DFT results

formula	space group	case	method	result
Hf5Ge4(101) slab	#62	-	the study of adsorption in HSE06+D4 (starting from r2SCAN's structures)	energy of adsorption of hydrogen from D4-corrected HSE06 -1.41 eV
Al2Ti(001) slab	#12	-	the study of adsorption in HSE06+D4 (starting from r2SCAN's structures)	energy of adsorption of hydrogen from D4-corrected HSE06 -0.65 eV; energy of adsorption of nitrogen from D4-corrected HSE06 -1.70 eV; HSE06+D4 adsorption energy difference (H minus N) 1.05 eV
Cu7Bi8S15(001) slab	#6	-	the study of adsorption in HSE06+D4 (starting from r2SCAN's structures)	energy of adsorption of hydrogen from D4-corrected HSE06 0.05 eV; energy of adsorption of sulfur from D4-corrected HSE06 0.81 eV; HSE06+D4 adsorption energy difference (H minus S) -0.76 eV
Rh2Pt8Si5	I4/mmm	(001) surface	the study of adsorption in HSE06+D4 (starting from r2SCAN's structures)	energy of adsorption of hydrogen from D4-corrected HSE06 -0.47 eV; energy of adsorption of sulfur from D4-corrected HSE06 -0.94 eV; HSE06+D4 adsorption energy difference (H minus S) 0.47 eV
OsIr5Ni10Te32(001) slab	#5	-	the study of adsorption in HSE06+D4 (starting from r2SCAN's structures)	energy of adsorption of hydrogen from D4-corrected HSE06 -0.51 eV; energy of adsorption of sulfur from D4-corrected HSE06 0.11 eV; HSE06+D4 adsorption energy difference (H minus S) -0.62 eV
VTaO4(11-1) slab	#13	slab: large	the study of adsorption in HSE06+D4 (starting from r2SCAN+rVV10's structures)	energy of adsorption of hydrogen from D4-corrected HSE06 -0.24 eV
HgCuZr(001) slab	#62	-	the study of adsorption in HSE06+D4 (starting from r2SCAN's structures)	energy of adsorption of hydrogen from D4-corrected HSE06 -0.69 eV; OH adsorption energy (HSE06+D4) -0.75 eV; difference in adsorption energies (H minus OH) at the HSE06-D4 level 0.06 eV
NiZrSi(101) slab	#62	-	the study of adsorption in HSE06+D4 (starting from r2SCAN's structures)	energy of adsorption of hydrogen from D4-corrected HSE06 -1.15 eV; energy of adsorption of nitrogen from D4-corrected HSE06 -1.92 eV; HSE06+D4 adsorption energy difference (H minus N) 0.77 eV